When an As<sub>Te</sub> center in Rb<sub>2</sub>KTeH (P4/mmm) (on 1 of 8 sublattice sites) is calculated with MS0, the net spin moment of the cell is 1.001 μB.
When Cu substituting for Cr in WMo2Cr (F-43m) (1 in 8) is calculated with GGA-PBEsol (remark: doubtful), the net spin moment of the cell is 0.001 μB and the largest spin moment on one atom is 0.001 μB.
We ran r²SCAN on a neutral Vac<sub>In</sub> center (site 3 of 4) in In<sub>2</sub>AlN<sub>3</sub> (P3m1) (supercell size: 36 atoms) and found that its net spin moment of the cell is 2.999 μB.
We ran WC on a Hg<sub>Al</sub> center (site 4 of 6) in ScAl<sub>3</sub>N<sub>4</sub> (P3m1) (on 1 of 18 sublattice sites) (remark: doubtful: the moment doesn't fit the electron count, so bands are partly filled on this k-mesh) and found that its net spin moment of the cell is 0.858 μB and its largest spin moment on one atom is 0.166 μB.
We ran LDA on a Sb<sub>Ge</sub> center in MnGaGe (P4/nmm) (on 1 of 8 sublattice sites) (remark: doubtful) and found that its net spin moment of the cell is 21.26 μB.
When a neutral Vac<sub>Ge</sub> center in Co<sub>2</sub>GaGe (Fm-3m) (supercell size: 32 atoms) is calculated with LDA (remark: doubtful), the net spin moment of the cell is 5.538 μB.
We ran GGA-PBEsol on a Na<sub>Li</sub> center (site 1 of 2) in Li<sub>3</sub>IrO<sub>4</sub> (P-1) (on 1 of 18 sublattice sites) and found that its net spin moment of the cell is 0.000 μB and its largest spin moment on one atom is 0.809 μB.
We ran MVS on V substituting for S in KCrS2O8 (P-3) (1 in 6) and found that its net spin moment of the cell is 8.009 μB and its largest spin moment on one atom is 2.652 μB.
When a Ba<sub>Fr</sub> center in FrTlCl<sub>3</sub> (R-3) (on 1 of 6 sublattice sites) is calculated with LDA (remark: doubtful: the moment doesn't fit the electron count, so bands are partly filled on this k-mesh), the net spin moment of the cell is 0.555 μB and the largest spin moment on one atom is 0.131 μB.
We ran HSE12 on a N<sub>O</sub> center (site 11 of 12) in Fe<sub>9</sub>Al<sub>15</sub>O<sub>32</sub> (C2/m) (on 1 of 32 sublattice sites) (remark: not the ground state) and found that its net spin moment of the cell is 38 μB and its largest spin moment on one atom is 4.182 μB.
We ran HISS on a neutral Vac<sub>K</sub> center (12-fold site) in K<sub>3</sub>Cu<sub>2</sub>F<sub>7</sub> (I4/mmm) (supercell size: 24 atoms) and found that its net spin moment of the cell is 5 μB and its largest spin moment on one atom is 1.003 μB.
We ran r²SCAN on O substituting for F in K2NaCuF6 (Fm-3m) (16.7% O) and found that its net spin moment of the cell is 3 μB and its largest spin moment on one atom is 1.121 μB.
When a Hg<sub>Al</sub> center (site 6 of 6) in Al<sub>8</sub>P<sub>7</sub>As (Amm2) (on 1 of 16 sublattice sites) is calculated with HSE (remark: doubtful), the net spin moment of the cell is 1 μB.
When a neutral Cd vacancy in Rb2CaCdF6 (Fm-3m) (40-atom cell) is calculated with GGA-PBEsol, the net spin moment of the cell is 2 μB and the largest spin moment on one atom is 0.124 μB.
We ran TASK on a F<sub>O</sub> center (site 5 of 5) in Co<sub>2</sub>B<sub>2</sub>O<sub>5</sub> (P-1) (on 1 of 20 sublattice sites) and found that its net spin moment of the cell is 23 μB and its largest spin moment on one atom is 2.738 μB.
When a neutral Vac<sub>B</sub> center in KB<sub>2</sub>TaO<sub>6</sub> (Pmn2<sub>1</sub>) (supercell size: 40 atoms) is calculated with GGA-PBEsol, the net spin moment of the cell is 1 μB and the largest spin moment on one atom is 0.318 μB.